Calculated properties

Q: What does r2SCAN+rVV10 give for silicon atom replacing selenium in a free-standing InSe monolayer?
A: The favoured charge state q for E_F in the middle of the gap is 0.00 e.

Q: What does dielectric-dependent range-separated hybrid r2SCAN give for S on Mo's site in free-standing monolayer MoS2 (2H) under 4% biaxial tension (remark: a charge is only barely stable)?
A: The favoured charge state q for E_F in the middle of the gap is 0.00 e, the q_max (stable charge states) is 1 e and the stable charge state, min. is -1 e.

Q: What does rev-vdW-DF2 give for Te on Se's site in free-standing monolayer GaSe?
A: The favoured charge state q for E_F in the middle of the gap is 0.00 e.

Q: What does r2SCAN+rVV10 give for Au_Se point defect in suspended monolayer 2H-MoSe₂?
A: The favoured charge state q for E_F in the middle of the gap is 0.00 e.

Task: estimate the HSE06 result for Ru_Se point defect in suspended monolayer 2H-WSe₂.
Answer: favoured charge state q for E_F in the middle of the gap 0.00 e, q_max (stable charge states) 1 e and stable charge state, min. -1 e

Q: What does HSE06 give for Li adatom on freestanding monolayer 1T-SnS₂?
A: The favoured charge state q for E_F in the middle of the gap is 1 e, the q_max (stable charge states) is 1 e and the stable charge state, min. is 0.00 e.

Task: estimate the rev-vdW-DF2 result for interstitial Co inside the layer in free-standing monolayer 2H-MoTe2.
Answer: favoured charge state q for E_F in the middle of the gap 0.00 e

Task: estimate the dielectric-dependent range-separated hybrid r2SCAN result for B on N's site beside a vacancy of N in free-standing monolayer h-BN.
Answer: favoured charge state q for E_F in the middle of the gap 0.00 e, q_max (stable charge states) 1 e and stable charge state, min. -1 e

Task: estimate the rev-vdW-DF2 result for silicon atom replacing tungsten in a free-standing WSi₂N₄ monolayer.
Answer: favoured charge state q for E_F in the middle of the gap -1 e

Task: estimate the rev-vdW-DF2 result for the in-layer C interstitial defect in free-standing ML 1T-PtSe₂.
Answer: favoured charge state q for E_F in the middle of the gap 0.00 e

Q: What does rev-vdW-DF2 give for Zn substitutional at the Sn site of freestanding single-layer 1T-SnSe₂?
A: The favoured charge state q for E_F in the middle of the gap is 1 e.

Q: What does HSE06 give for Rh_W point defect in suspended monolayer 2H-WS₂?
A: The favoured charge state q for E_F in the middle of the gap is 0.00 e, the q_max (stable charge states) is 1 e and the stable charge state, min. is -1 e.

Q: What does dielectric-dependent range-separated hybrid r2SCAN give for F substitutional at the Se site of freestanding single-layer 1T-HfSe₂?
A: The favoured charge state q for E_F in the middle of the gap is 1 e, the q_max (stable charge states) is 1 e and the stable charge state, min. is 0.00 e.

Task: estimate the dielectric-dependent range-separated hybrid r2SCAN result for an adatom of K on free-standing monolayer 1T-ZrS2.
Answer: favoured charge state q for E_F in the middle of the gap 1 e, q_max (stable charge states) 1 e and stable charge state, min. 0.00 e

Task: estimate the HSE06 result for Ta substitutional at the Hf site of freestanding single-layer 1T-HfS₂.
Answer: favoured charge state q for E_F in the middle of the gap 1 e, q_max (stable charge states) 1 e and stable charge state, min. -1 e

Task: estimate the dielectric-dependent range-separated hybrid r2SCAN result for K_ad on free-standing ML phosphorene.
Answer: favoured charge state q for E_F in the middle of the gap 1 e, q_max (stable charge states) 1 e and stable charge state, min. -1 e